DFT results

Calculations on CrO6Sn2Zn in No. 146 with PBEsol yield a bulk modulus of 140 GPa.